DFT results

We ran DFT-PBEsol on the Mn-Bi compound MnBi [#194] and found that its unit-cell parameter a is 4.212 angstrom, its c-axis length is 5.633 angstrom, its ρ is 10.13 g/cm³, its avg. NN distance rNN is 2.810 angstrom, its smallest first-neighbour distance of manganese is 2.810 angstrom and its maximum first-shell bond length around manganese is 2.816 angstrom. When MnBi (P63/mmc) is measured, a = 4.287, c = 6.126 Å (NiAs type, 300 K) and the density is 9.013 g/cm³ (low-temperature phase (LTP), calculated from unit cell).